Computed values

The complex formed by a nitrogen atom occupying an oxygen lattice site and a titanium atom occupying a magnesium lattice site (N_{O}–Ti_{Mg}) in magnesium oxide (charge -1, spin 1, about C2 symmetry, nucleus: Ti with 1 N at 2.08 Å and 5 O at 2.19 to 2.20 Å, part of the defect and with the most spin) was studied in hybrid DFT (HSE06) (remark: transition-metal guests' couplings missed their lab check; much of the isotropic part may be the PAW potential's error; the orbital term is left out, and may be large), where its isotropic hyperfine parameter a for ⁴⁷Ti equals 38.5 MHz.